At the r2SCAN meta-GGA level, YZn₁₁Ge (C2/m) shows a single-crystal elastic constant C11 of 113 GPa, a single-crystal elastic constant C12 of 59.6 GPa, a single-crystal elastic constant C13 of 63.4 GPa, a single-crystal elastic constant C22 of 153 GPa, a single-crystal elastic constant C23 of 62.7 GPa and a single-crystal elastic constant C33 of 152 GPa.
At the HSE06 hybrid DFT level, SrYAuTe₃ (P2₁/m) shows a theoretical band-gap energy of 0.9 eV.
According to HSE06 hybrid DFT, C₂₈H₄₀O₂ (P1̄) has a theoretical min. direct gap of 2.04 eV and a theoretical SOC-corrected band gap of 1.98 eV.
At the r2SCAN meta-GGA level, Y6NS5 (C2/m) shows a N-site V_zz of 0.25 ×10²¹ V/m², an EFG asymmetry parameter η at the N site of 0.37, a N quadrupolar coupling constant C_Q (absolute value) of 0.125 MHz and a highest ν_NQR(N) of 0.105 MHz.
At the r2SCAN shifted to the HSE06 gap + SOC level, gallium triiodide (P2₁/c) shows a refractive index along the b axis at 589 nm of 2.24, an index of refraction at 589 nm for light polarized perpendicular to the ab-plane of 2.26 and a refractive index for 589 nm light polarised parallel to the a-axis of 2.27.
According to r2SCAN meta-GGA, EuNi₂Ge₂ (I4/mmm) has a D(E_F) of 0.86 per eV per atom.
According to r2SCAN meta-GGA, lead orthosilicate (P1̄) has a DOS effective mass m_d* of the conduction band of 0.83 m₀, an effective DOS N_c (T = 300 K) of 1.9e+19 per cm³, an energy of the next conduction band above the lowest one of 0.01 eV, a m_h* of 1.8 m₀, a hole density-of-states effective mass of 2.2 m₀ and an effective valence band density of states (300 K) of 8.1e+19 per cm³.
At the r2SCAN meta-GGA level, Sr5Ag5Zn2 (C2/m) shows an atomic volume of 29 Å3/atom.